Computed values

- excess fluorine atom in a-Ti₄₂Si₈N₅₀, in one cell, at the highest saddle of the easiest endless path, with nearby atoms Ti 1.97, Ti 2.01, N 2.15, N 2.25 Å away: r²SCAN (remark: a learned potential made the glass) imaginary vibrational frequency of F in the fixed host (lowest of three modes) 190 cm⁻¹, middle of the three F normal-mode frequencies in a rigid host 444 cm-1, F vib. freq. (highest of 3, fixed host) 537 cm-1